According to r2SCAN+rVV10, the (11-20) surface of NaGeP (P63mc) (3.6 Å film) has a surface energy of 0.64 J/m^2.

According to DFT (r2SCAN), the (101̄0) facet of Al₂Mo₃Ti₃ (#155) (6.1 Å thick layer) has an electronic DOS in a window of about ±0.2 eV centered on the Fermi energy of 0.897 states/eV per atom.

According to hybrid DFT (HSE06), a neutral vacancy on the tantalum sublattice (VTa) in MoW₂Ta (#216) (supercell of 32 atoms) has an electronic DOS in a window of about ±0.4 eV centered on the Fermi energy of 0.466 states/eV per atom.

According to HSE06+D3(BJ), S substituting for Se (site 6 of 7) in Hf3Zr2Se7Te3 (P3m1) (1 in 21) has an energy of substitution of -0.50 eV.

At the HSE03 level, A15 PtTi₃ shows an electronic DOS in a window of about ±0.4 eV centered on the Fermi energy of 0.963 states/eV per atom.

According to DFT (r2SCAN), CoCu₂Ba₂O₂S₂ (#139) (remark: doubtful: the cells may be in different spin or electronic states, so their differences needn't come from the stated change) has a net magnetization of 0.31 μB per atom.

According to rVV10, As substituting for Se (site 2 of 3) in In2SeS (P3m1) (1 in 9) (remark: doubtful) has a total spin magnetic moment of the cell of 0.242 μB and a maximum spin magnetic moment on a single atom of 0.061 μB.

At the PET-OMAD-S (machine-learned potential) level, Al₄In₂N₃P₃ (#8) shows an enthalpy of formation of -0.35 eV atom⁻¹.

At the DFT (r2SCAN) level, Zn₃CdS₃Te (#44) shows a theoretical E_gap of 0.89 eV.

According to vdW-DF3-opt1, a tin substitutional on gallium (SnGa) in Ga₂Zr₂Hf (#127) (substitution level 1/12) has an electronic DOS in a window of about ±0.4 eV centered on the Fermi energy of 1.005 states/eV per atom.

According to hybrid DFT (HSE06), a film with its surfaces parallel to the (001) planes of NiScMg (slab thickness of about 8 Å, indexed in the ordered cell, Mg atoms nearest the surface replaced with Zn) has a theoretical E_gap of 0.00 eV.

At the BEEF-vdW level, a silicon substitutional on aluminum (SiAl) (site 4 of 6) in Al₆AgNiRu₂ (#5) (substitution level 1/18) (remark: doubtful: it includes the strain energy of another functional's geometry) shows an energy of substitution of 1.05 eV.